With HSE06+D3(BJ), we obtain for a sheet of NbW2Mo2S10 (space group Cm, #8) (layer number N = 1) an electronic density of states near the Fermi level (within about 0.2 eV) of 0.158 states/eV per atom.
With hybrid DFT (HSE06), we obtain for V3Cr3Ge2(10-10) (space group R32, #155) (7.5 Å slab) an electronic density of states near the Fermi level (within about 0.2 eV) of 0.434 states/eV per atom.